- LiBiS2 (R-3m), temperature: 300, bands: hse06, carriers: holes, doping: 19: strained cells' levels (r2SCAN, without spin-orbit coupling) deformation potential constant for holes 2.1 eV
- RbMgH₃ (#221), temperature: 300, carriers: holes, doping: 19: r2SCAN meta-GGA deformation potential constant for holes 0.6 eV, clamped-ion permittivity ε∞ used for AMSET transport calculations 3.4, εs (AMSET input) 8.9, effective polar phonon energy 122 meV, longitudinal (P-wave) modulus fed into AMSET 81 GPa
- SrAlGeH (#156), temperature: 300, bands: hse06, carriers: holes, doping: 19: strained cells' levels (r2SCAN, without spin-orbit coupling) deformation potential constant for holes 2.5 eV
- CaBePH (#156), temperature: 300, carriers: holes, doping: 19: r2SCAN meta-GGA deformation potential constant for holes 1.4 eV, clamped-ion permittivity ε∞ used for AMSET transport calculations 7.8, εs (AMSET input) 13.9, effective polar phonon energy 46 meV, longitudinal (P-wave) modulus fed into AMSET 157 GPa
- BeIBr (Pmm2), temperature: 300, carriers: holes, doping: 19: r2SCAN meta-GGA deformation potential constant for holes 3.5 eV, clamped-ion permittivity ε∞ used for AMSET transport calculations 3.7
- Li₆BeO₄ (#186), temperature: 300, bands: hse06, carriers: holes, doping: 19: strained cells' levels (r2SCAN, without spin-orbit coupling) deformation potential constant for holes 2.2 eV
- Sr₂CdN₂ (#139), temperature: 300, bands: hse06, carriers: holes, doping: 19: strained cells' levels (r2SCAN, without spin-orbit coupling) deformation potential constant for holes 2.0 eV
- MgBe₂N₂ (#164), temperature: 300, carriers: holes, doping: 19: r2SCAN meta-GGA deformation potential constant for holes 2.8 eV, clamped-ion permittivity ε∞ used for AMSET transport calculations 4.4, εs (AMSET input) 11.6, effective polar phonon energy 94 meV, longitudinal (P-wave) modulus fed into AMSET 441 GPa